We ran DFT (r2SCAN) on K2In2I5Br (space group P1) and found that its electron effective mass is 0.39 m_e.
When the (1 1 0) surface of SrAg3Ga2 (space group C2/m) (8.2 Å slab) is calculated with mTASK, the work function is 2.66 eV.
We ran r²SCAN+D3(BJ) on a neutral Ti monovacancy (V(Ti)) in Ti2Pd5 (space group P-1) (28-site supercell) and found that its density of states within about 0.4 eV of the Fermi level is 0.678 states/eV per atom.
When Ba3SrSn2O8 (space group Amm2) is calculated with SevenNet-0 (machine-learned potential), the formation energy is -2.39 eV/atom.